Computed values

r²SCAN predicts that SrAlNbO5 in C2/c has an enthalpy of formation of -3.2 eV/atom.
r²SCAN gives Tm3ScTe6 in Fdd2 a crystal density of 6.66 g/cm^3 and a decomposition energy (negative if stable) of 8 meV per atom.
HSE predicts that Li2FeGaTe4 in P-4m2 has a calculated energy gap of 1.4 eV.
GGA-PBEsol predicts that CsV3O6(SeO3)(TeO3) in P63 has a volume per atom of 14 Å^3/atom.